First-principles data

β-trisilicon tetranitride, C_{Si} defect, charge -2, atom: N with 1 C at 1.51 Å and 2 Si at 1.71 to 1.72 Å, 1.5 Å from the defect by HSE06 ΔSCF on r²SCAN geometries (remark: such values missed their lab check) => N 1s core-level shift relative to the same site in the perfect crystal -1.44 eV, ΔE_B(N 1s) relative to the perfect-crystal N site average -1.34 eV
amorphous SiO₂ bearing 4.1 OH groups per square nanometer, N atom (in a molecule with no bond to the surface; bonded to 2 H and C; accepting an H bond from O, donating an H bond to O) of intact adsorbed BuNH2, surface concentration Γ = 0.69 nm⁻² by HSE06 ΔSCF on r²SCAN+rVV10 geometries (remark: not checked against measurements; one small patch, and a learned potential made the glass; the surface is metastable, as it has a lower form) => core-level N 1s binding-energy shift (relative to N bonded to 2 H and C in gaseous BuNH2) 0.37 eV